DFT results

amorphous Si36N22C28H54 (SiCN:H, [H] = 39 at.%), reaction Si-H + HCl → Si-Cl + H2 of one molecule with one Si-H bond, cleavage of one 1.49 Å bond chosen for a low-lying transition state, between an attacked Si bonded to 1 H, 1 N and 2 C and a leaving H bonded to 1 Si; r²SCAN+rVV10 (remark: the glass is a bond-switching model); zero-point correction to the energy of the molecule beside the bond before it reacts (relative to the free gas and the empty glass): 0.04 eV; zero-point correction to the transition-state energy (relative to the free gas and the empty glass): 0.00 eV; zero-point correction to the reaction energy (from the free gas and the empty glass, with the by-product removed to the gas): -0.10 eV
amorphous SiO2, reaction Si-O + CH3OH → Si-OCH3 + H-O of one molecule with one Si-O bond, at one 1.62 Å bond picked as typical, with the attacked Si bonded to 4 O, and the leaving O to 2 Si at an angle of 142° to the bond; r²SCAN+rVV10 (remark: a learned potential made the glass); zero-point correction to the energy of the molecule beside the bond before it reacts (relative to the free gas and the empty glass): 0.06 eV; zero-point correction to the transition-state energy (relative to the free gas and the empty glass): -0.04 eV; zero-point correction to the reaction energy (from the free gas and the empty glass): 0.07 eV